Simulation summary

[r2SCAN+rVV10 and r2SCAN] P2Se6Sn [R3, #146]: phonon frequency ω of the mode with the highest Raman intensity = 154 cm⁻¹, percentage of the total Raman spectral area in the strongest line = 53, scattering efficiency of the strongest Raman line = 19000 ×10⁻⁹ per cm per sr, total Raman scattering efficiency = 35000 ×10⁻⁹ per cm per sr, average electronic dielectric constant = 8.24